Task: estimate the HSE06 result for the Ta(i) defect in 4H-SiC (4H polytype, charge +2, spin 1/2, about Cs symmetry, nucleus: Si with 4 C at 1.84 to 2.01 Å and 1 Ta at 2.51 Å, 2.51 Å from the atom with the most spin, mean of 2 alike).
Answer: net spin on the atom (in its Voronoi cell) 0.034 electrons, net s spin on the atom (in its PAW sphere) -0.002 electrons, net p spin on the atom (in its PAW sphere) -0.001 electrons and net d spin on the atom (in its PAW sphere) 0.014 electrons

Q: What does r2SCAN on HSE06 geometries give for the Lu(Hf) defect in ferroelectric orthorhombic HfO2 (charge 0, spin 1/2, about C1 symmetry, nucleus: Hf with 7 O at 2.05 to 2.20 Å, 3.17 Å from the atom with the most spin) (remark: a lower, rearranged state exists; the defect's images may have set the spin's place; the electron may be partly the host's own)?
A: The net spin on the atom (in its Voronoi cell) is -0.006 electrons.